Calculated properties

Compound, Symmetry, System, Functional, Binding energy of the lowest direct exciton [eV], Refractive index at 589 nm with excitons, measured
β-cristobalite silica, I-42d, "(110) biaxial strain, ε = +1.5%", G0W0+BSE, 1.403, 1.493, "unstrained SiO2 (amorphous): refractive index 1.46 (infrared); unstrained SiO2 (α-quartz, P3121): exciton binding energy 0.6 eV (single crystal, approximate, absorption edge minus first exciton peak)"